Simulation summary

Task: estimate the rev-vdW-DF2//r2SCAN+rVV10 result for the reaction Ru(tmm)(CO)3 → Ru(CO)3* + tmm* (Ru(tmm)(CO)3 = tricarbonyl(trimethylenemethane)ruthenium) at a full inhibitor layer of p-toluidine (bound by toluidine → C7H8N* + ½ H2; 4.0 per nm²), less one molecule per cell, on Cu(111) (clean surface) (1.48 nm² cell) (remark: not checked against measurements; from a constrained structure, not a true saddle; the inhibitors move aside, over an unknown barrier; the top may be a constrained point on the way into the layer).
Answer: transition-state energy (relative to the separated reactants) 0.52 eV, activation barrier (from the adsorbed state) 1.06 eV and shift of the transition-state energy by the inhibitor (inhibited less uninhibited surface, each at its best site) 0.52 eV